crystal & symmetry & case & functional & remark & result \\
\hline
a-In-Zn-O (cation ratio In:Zn = 1:1) & - & O atom (bonded to 3 In and 1 Zn; 2.79 Å from the defect) at an O vacancy (charge 0; the missing O was bonded to 3 In and 1 Zn; nearest metals In at 2.0 Å, In at 2.4 Å, Zn at 2.6 Å, In at 2.8 Å and Zn at 3.4 Å) & LAK on r2SCAN geometries & such values missed their lab check; a learned potential made the glass & quadrupole coupling C_Q of ¹⁷O -2.72 MHz \\
Al(CH$_{3}$)Cl$_{2}$ on Mo(321) & - & - & detailed balance with unit sticking on r2SCAN+rVV10//rev-vdW-DF2 & the same calculation in rev-vdW-DF2 missed its lab check on binding energies; some starts fell apart, so it may be short-lived & log10 of the desorption rate constant in s⁻¹ (200 °C) -18.8; log10 of the desorption rate constant in s⁻¹ (300 °C) -12.5; log10 of the desorption rate constant in s⁻¹ (400 °C) -8.0 \\
the reaction Ir(Cp)* → Ir* + (Cp)* on Ir(111) & - & - & rev-vdW-DF2 & DFT didn't follow the whole path & Ir-C distance in the transition state (breaking bond) 2.44 Å; magnitude of the transition state's imaginary frequency (rigid slab) 36 cm-1; net Bader charge on the adsorbate in the transition state -0.21 e; zero-point correction to the forward barrier -0.08 eV \\
gas-phase reaction Nb(tBu)Cl4 → NbCl4 + tBu & - & - & r2SCAN-D4//PBE0-D3(BJ) & not checked against measurements & bond dissociation enthalpy at 298 K 109.4 kJ/mol \\
Nb (niobium) & Im$\bar{3}$m, No. 229 & hop of a single Hf impurity into an adjacent Nb vacancy, hop length 2.86 Å, hop vector (0.5, 0.5, 0.5) in units of the lattice vectors a, b, c & PBEsol + a wind-force scattering model & the same calculation in r2SCAN missed its lab check; its sign is often wrong in transition metals & electron-wind coefficient K, the wind's effective charge times the resistivity (negative if pushed along the electron flow) (current along the jump) 72 μΩ cm \\
rock-salt magnesium oxide & - & Sb$_{\mathrm{Mg}}$, charge state +1, free-carrier scattering neglected & HSE06 (partly with r2SCAN force constants) + T-matrix and Boltzmann transport & the same calculation in r2SCAN missed its lab check on dopants that give free carriers; the defect's scattering is probably a little low & lattice thermal conductivity at 300 K (1e17 defects/cm³) 54.8 W/(m K); lattice thermal conductivity at 300 K (1e18 defects/cm³) 54.4 W/(m K); lattice thermal conductivity at 300 K (1e19 defects/cm³) 51.1 W/(m K); lattice thermal conductivity at 300 K (1e20 defects/cm³) 36.3 W/(m K); lattice thermal conductivity at 300 K (1e21 defects/cm³) 15.0 W/(m K) \\
bond scission in a free Ga(NCO)$_{2}$ molecule to form Ga(NCO) and NCO & - & - & ωB97M-V//ωB97X-D3(BJ) & not checked against measurements & bond dissociation energy at 0 K 1.94 eV \\
the reaction CCHCHCCHC* → CCHCHC* + CHC* on Si-terminated C49-TiSi2(021) (axes a < c < b) & - & - & harmonic transition-state theory on optB88-vdW//rev-vdW-DF2 & the same calculation in rev-vdW-DF2 missed its lab check on barriers & log10 of the forward rate constant in s⁻¹ (200 °C) -0.3; log10 of the forward rate constant in s⁻¹ (300 °C) 1.9; log10 of the forward rate constant in s⁻¹ (400 °C) 3.5; log10 of the backward rate constant in s⁻¹ (300 °C, per site at unit coverages) 4.9 \\